{"formula": "SnNiF4", "sg": "C2/c", "xc": "DFT-r2SCAN", "total magnetic moment per atom [μB per atom]": 0.00}
{"formula": "WReS3Se", "sg": "P3m1", "xc": "PBE+D3(BJ)", "total magnetic moment per atom [μB per atom]": 0.09}
{"formula": "Ca2MnP2O9", "sg": "C2/c", "xc": "DFT-r2SCAN", "total magnetic moment per atom [μB per atom]": 0.21}
{"formula": "RhCo", "sg": "P-6m2", "case": "(0001) in-plane biaxial strain of +1%", "xc": "DFT-PBEsol", "total magnetic moment per atom [μB per atom]": 1.21}